DFT results

Σ5(210) grain boundary in Ir with Cl at interstitial site 1 and S at interstitial site 2 / PET-MAD (a learned potential) / segregation energy per defect: -2.52 eV / excess volume: 4.69 Å